Computed values

A Ni(V) center in tetragonal VIr (1/16 substitution) was studied in DFT-r2SCAN (remark: doubtful), where its cell spin magnetic moment equals 3.537 Bohr magnetons.
A neutral Al-on-As antisite (site 1 of 5) in In2GaAl2As5 (Imm2) (30-atom cell) was studied in DFT-PBEsol (remark: doubtful: the moment doesn't fit the electron count, so bands are partly filled on this k-mesh), where its cell spin magnetic moment equals 0.793 Bohr magnetons and its largest on-site spin moment equals 0.114 Bohr magnetons.
Within DFT-r2SCAN, a H(O) center (next to 3 Nb) in B-Nb2O5 (1/20 substitution) is found to have a cell spin magnetic moment of 1 Bohr magnetons and a largest on-site spin moment of 0.296 Bohr magnetons.
A neutral Ga-on-As antisite (site 2 of 4) in In7GaP2As6 (Pmm2) (32-atom cell) was studied in DFT-HSE06 (remark: doubtful), where its cell spin magnetic moment equals 0.000 Bohr magnetons.